When Tl2BiScS4 [P2/m, #10] is calculated with r2SCAN+rVV10, the magnitude of the Sc quadrupole coupling constant is 4.50 MHz and the highest NQR transition frequency for Sc is 0.957 MHz.
When C13H8Cl2O [C2/c, #15] is calculated with r2SCAN+rVV10, the magnitude of the Cl quadrupole coupling constant is 68.9 MHz and the highest NQR transition frequency for Cl is 34.6 MHz.
We ran r2SCAN on ScCoRh2B [P4/mmm, #123] and found that its magnitude of the B quadrupole coupling constant is 0.057 MHz and its highest NQR transition frequency for B is 0.028 MHz.
When BiMgO(PO4) [P21/c, #14] is calculated with r2SCAN, the magnitude of the Mg quadrupole coupling constant is 4.26 MHz, the highest NQR transition frequency for Mg is 1.14 MHz, the EFG V_zz (P) is -0.68 ×10²¹ V/m² and the η of the EFG at P is 0.47.
When Ti2NiGa2 [P4/mbm, #127] is calculated with r2SCAN, the magnitude of the Ni quadrupole coupling constant is 12.1 MHz, the highest NQR transition frequency for Ni is 6.06 MHz, the EFG V_zz (Ga) is 3.97 ×10²¹ V/m², the η of the EFG at Ga is 0.85, the magnitude of the Ga quadrupole coupling constant is 16.4 MHz and the highest NQR transition frequency for Ga is 9.14 MHz.
We ran r2SCAN on K2SrOsO6 [I4/m] and found that its magnitude of the Sr quadrupole coupling constant is 0.864 MHz and its highest NQR transition frequency for Sr is 0.144 MHz.
We ran r2SCAN on Ni2Pt6Zn [P42/mnm, #136] and found that its magnitude of the Zn quadrupole coupling constant is 6.86 MHz and its highest NQR transition frequency for Zn is 2.02 MHz.
We ran r2SCAN on DyTiGe [P4/nmm, #129] and found that its magnitude of the Ge quadrupole coupling constant is 6.78 MHz and its highest NQR transition frequency for Ge is 1.13 MHz.
When K2MgPu2Se6 [C2/m, #12] is calculated with r2SCAN+rVV10, the magnitude of the Mg quadrupole coupling constant is 1.15 MHz and the highest NQR transition frequency for Mg is 0.345 MHz.
When CaLa2Ni3Pt6 [R-3m, #166] is calculated with r2SCAN, the magnitude of the La quadrupole coupling constant is 7.88 MHz and the highest NQR transition frequency for La is 1.69 MHz.
We ran r2SCAN+U on Ca2VO4 [Pbam, #55] and found that its magnitude of the V quadrupole coupling constant is 2.50 MHz and its highest NQR transition frequency for V is 0.520 MHz.
When NaGdTiO4 [Pbcm] is calculated with r2SCAN, the magnitude of the Gd quadrupole coupling constant is 555 MHz, the highest NQR transition frequency for Gd is 296 MHz, the EFG V_zz (Ti) is 1.66 ×10²¹ V/m², the η of the EFG at Ti is 0.62, the magnitude of the Ti quadrupole coupling constant is 9.92 MHz and the highest NQR transition frequency for Ti is 2.04 MHz.
We ran r2SCAN on Sc5InGa2 [I4/mcm, #140] and found that its magnitude of the Ga quadrupole coupling constant is 18.6 MHz and its highest NQR transition frequency for Ga is 9.66 MHz.
When ZnAl2I8 [C2/m, #12] is calculated with r2SCAN+rVV10, the magnitude of the Al quadrupole coupling constant is 3.72 MHz and the highest NQR transition frequency for Al is 0.997 MHz.
When KGdPdO3 [C2/m, #12] is calculated with r2SCAN, the magnitude of the Gd quadrupole coupling constant is 334 MHz and the highest NQR transition frequency for Gd is 178 MHz.
We ran r2SCAN on HfTi2Sn [P4/mmm] and found that its magnitude of the Ti quadrupole coupling constant is 34.0 MHz, its highest NQR transition frequency for Ti is 7.28 MHz, its EFG V_zz (Sn) is 2.18 ×10²¹ V/m² and its η of the EFG at Sn is 0.00.
We ran r2SCAN on Cu3VTe3Se [R3m] and found that its magnitude of the V quadrupole coupling constant is 0.849 MHz, its highest NQR transition frequency for V is 0.182 MHz, its EFG V_zz (Te) is -4.11 ×10²¹ V/m², its η of the EFG at Te is 0.29, its EFG V_zz (Se) is -6.00 ×10²¹ V/m² and its η of the EFG at Se is 0.00.
We ran r2SCAN+U on YCrSbO6 [P-31c, #163] and found that its magnitude of the O quadrupole coupling constant is 3.91 MHz and its highest NQR transition frequency for O is 1.05 MHz.
We ran r2SCAN on Sr2Pd4Ge3Sb [P-4m2, #115] and found that its magnitude of the Sb quadrupole coupling constant is 252 MHz and its highest NQR transition frequency for Sb is 75.5 MHz.
When PdAlCrO6 [P42nm, #102] is calculated with r2SCAN, the magnitude of the Cr quadrupole coupling constant is 28.7 MHz and the highest NQR transition frequency for Cr is 14.8 MHz.
When CsRbGa2Br8 [R-3, #148] is calculated with r2SCAN+rVV10, the magnitude of the Rb quadrupole coupling constant is 0.539 MHz, the highest NQR transition frequency for Rb is 0.270 MHz, the EFG V_zz (Ga) is -0.76 ×10²¹ V/m², the η of the EFG at Ga is 0.00, the magnitude of the Ga quadrupole coupling constant is 3.13 MHz and the highest NQR transition frequency for Ga is 1.57 MHz.
We ran r2SCAN on Gd(SO4)(OH) [P21/c, #14] and found that its magnitude of the H quadrupole coupling constant is 0.280 MHz, its highest NQR transition frequency for H is 0.211 MHz, its EFG V_zz (S) is 1.66 ×10²¹ V/m², its η of the EFG at S is 0.47, its magnitude of the S quadrupole coupling constant is 2.78 MHz and its highest NQR transition frequency for S is 1.44 MHz.
We ran r2SCAN on K2Lu(CO3)(PO4) [P21/m, #11] and found that its magnitude of the Lu quadrupole coupling constant is 539 MHz, its highest NQR transition frequency for Lu is 112 MHz, its EFG V_zz (C) is 2.95 ×10²¹ V/m², its η of the EFG at C is 0.39, its EFG V_zz (P) is -1.20 ×10²¹ V/m² and its η of the EFG at P is 0.12.
When BaMg2ZnSi [I4mm, #107] is calculated with r2SCAN, the magnitude of the Mg quadrupole coupling constant is 4.81 MHz, the highest NQR transition frequency for Mg is 1.42 MHz, the EFG V_zz (Zn) is -4.39 ×10²¹ V/m², the η of the EFG at Zn is 0.00, the magnitude of the Zn quadrupole coupling constant is 13.0 MHz and the highest NQR transition frequency for Zn is 3.89 MHz.